Computed values

Within optB88-vdW//rev-vdW-DF2, the reaction N2H4* → 2 NH2* on Ru(10-15) precovered with 1.2 dmbd per nm² (1.69 nm² cell, dmbd: 2,3-dimethylbutadiene) (remark: the same calculation in rev-vdW-DF2 missed its lab check on clean surfaces' barriers; any barrier to entering the layer is left out) is found to have an Ea,app (from the gas-phase reactant) of -1.46 eV.
the reaction Mo((CH3)3CN)2Cl2* → Mo(CH3C(CH2)(CH3)N)((CH3)3CN)Cl2* + H* on Mo(110) precovered with 11.4 O per nm² (supercell area of 1.75 nm²) was studied in r2SCAN+rVV10//rev-vdW-DF2 (remark: the same calculation in rev-vdW-DF2 missed its lab check on clean surfaces' barriers; the layer has a lower arrangement that the search missed; the barrier may be too high, as the path starts above the reactants' lowest state; the layer rearranges into a higher form than its reference, and a lower one may exist), where its Ea,app (from the gas-phase reactant) equals -0.95 eV and its ΔETS relative to the clean surface (gas-phase reference for both) equals 4.44 eV.
Ir(acac)(CO)2* → Ir(CO)2* + acac* on Ir(211)/CH3 (6.6 CH3 per nm²) (1.82 nm² cell, acac: acetylacetonate) was studied in RPBE//rev-vdW-DF2, where its Ea,app (from the gas-phase reactant) equals 2.44 eV and its ΔETS relative to the clean surface (gas-phase reference for both) equals 4.49 eV.
Within optB88-vdW//rev-vdW-DF2, Rh(acac)(CO)2* → Rh(CH3C(O)CHC(CH2)O)(CO)2* + H* on Rh(111) with 11.4 preadsorbed Al atoms per nm² (1.57 nm² cell, acac: acetylacetonate) (remark: the same calculation in rev-vdW-DF2 missed its lab check on clean surfaces' barriers; the layer has a lower arrangement that the search missed; the surface itself rearranges; the search may have missed a lower arrangement of the layer; further bonds break past the saddle) is found to have an Ea,app (from the gas-phase reactant) of -3.06 eV.